Computed values

Calculations on LuCo4Au (F-43m) with r2SCAN yield a magnetic moment of 1.1 μB/atom. Calculations on Sc2LaCu (P4mm) with HSE06 yield a magnetic moment of 0.3 μB/atom. Calculations on VInAsF6 (P3) with PBEsol yield a magnetic moment of 0.3 μB/atom. With r2SCAN, we obtain for α-oxygen (C2/m) a magnetic moment of 1.0 μB/atom. Calculations on SrMoF6 (I4/m) (-2% [110] uniaxial strain) with PBEsol yield a magnetic moment of 0.2 μB/atom. With HISS, we obtain for ZnCrF6 (R-3) (-1.2% [0001] uniaxial strain) a magnetic moment of 0.2 μB/atom. With LDA, we obtain for vanadium ditelluride (P-3m1) (under +1.2% shear between [1-100] and [0001]) a magnetic moment of 0.0 μB/atom. With PBEsol+SOC, we obtain for Na2MnSnCl6 (R3) (constrained to the Na2MnSnBr6 lattice) a magnetic moment of 0.5 μB/atom.